When cubic Fe4 Mn1 Ta1 (F$\bar{4}$3m) is calculated with DFT (r2SCAN), the volumetric mass density is 9.79 g/cm^3, the E$_{coh}$ per atom is 5.08 eV atom⁻¹ and the total density of states (TDOS) at E$_{F}$ is 0.439 per eV per atom.
When Na3Li5Fe4O12 (C2) is calculated with r²SCAN+U, the volumetric mass density is 3.85 g/cm^3 and the energy above the convex hull of competing phases is 4 meV atom⁻¹.